compound; symmetry; system; theory; remark; result
rhombohedral In2Al3As4Sb; R3m, no. 160; neutral As vacancy defect (Vac_As) (site 3 of 4), cell size N_atoms = 30; PBE; -; "net spin magnetization integrated over the cell 0.912 Bohr magnetons; maximum site-projected spin moment 0.165 Bohr magnetons"
trigonal SrMg2N2; P-3m1, no. 164; neutral N vacancy defect (Vac_N), cell size N_atoms = 30; PBE; doubtful: the moment doesn't fit the electron count, so bands are partly filled on this k-mesh; "net spin magnetization integrated over the cell 0.801 Bohr magnetons; maximum site-projected spin moment 0.058 Bohr magnetons"
trigonal ordered Ga0.25Al0.75N; P3m1, no. 156; neutral Al vacancy defect (Vac_Al) (site 3 of 3), cell size N_atoms = 32; r2SCAN; doubtful: the moment doesn't fit the electron count, so bands are partly filled on this k-mesh; "net spin magnetization integrated over the cell 1.986 Bohr magnetons; maximum site-projected spin moment 0.470 Bohr magnetons"
orthorhombic LaSc3N4; Cmmm, no. 65; neutral N vacancy defect (Vac_N) (next to 2 La and 4 Sc), cell size N_atoms = 32; r2SCAN; -; "net spin magnetization integrated over the cell 1.027 Bohr magnetons; maximum site-projected spin moment 0.037 Bohr magnetons"
rutile manganese(II) fluoride; -; neutral F vacancy defect (Vac_F), cell size N_atoms = 24; PBEsol; -; "net spin magnetization integrated over the cell 1 Bohr magnetons; maximum site-projected spin moment 4.137 Bohr magnetons"
trigonal InAl2P2As; P3m1, no. 156; Se at the P position (Se_P) (next to 1 Al and 3 In), on 1 of 8 sublattice sites; PBEsol; doubtful; "net spin magnetization integrated over the cell 0.408 Bohr magnetons; maximum site-projected spin moment 0.007 Bohr magnetons"
HfZrS4; P21/m; In substituting for Zr, 1 in 4; PBE; doubtful: the moment doesn't fit the electron count, so bands are partly filled on this k-mesh; "net spin magnetization integrated over the cell 0.581 Bohr magnetons; maximum site-projected spin moment 0.116 Bohr magnetons"
monoclinic ZnPS3; C2/m, no. 12; Cl at the S position (Cl_S) (site 1 of 2), on 1 of 18 sublattice sites; HSEsol; doubtful; net spin magnetization integrated over the cell 0.999 Bohr magnetons
hexagonal ordered Ge1.5Si1.5N4; P-6, no. 174; neutral Si vacancy defect (Vac_Si), cell size N_atoms = 28; PBEsol; doubtful: the moment doesn't fit the electron count, so bands are partly filled on this k-mesh; "net spin magnetization integrated over the cell 3.405 Bohr magnetons; maximum site-projected spin moment 0.659 Bohr magnetons"
demicheleite-(I) (BiSI); Pnma; neutral Bi-on-S antisite, 24-atom cell; r²SCAN+rVV10; -; "net spin magnetization integrated over the cell 1 Bohr magnetons; maximum site-projected spin moment 0.250 Bohr magnetons"
BiSbSe2I2; Pmn21; P substituting for Se (next to 1 Bi and 2 Sb), 1 in 8; PBE+D3; doubtful: the moment doesn't fit the electron count, so bands are partly filled on this k-mesh; "net spin magnetization integrated over the cell 0.733 Bohr magnetons; maximum site-projected spin moment 0.167 Bohr magnetons"
triclinic ordered Si2.25Ge0.75N4; P1, no. 1; neutral N vacancy defect (Vac_N) (site 7 of 16), cell size N_atoms = 28; PBEsol; -; "net spin magnetization integrated over the cell 1 Bohr magnetons; maximum site-projected spin moment 0.157 Bohr magnetons"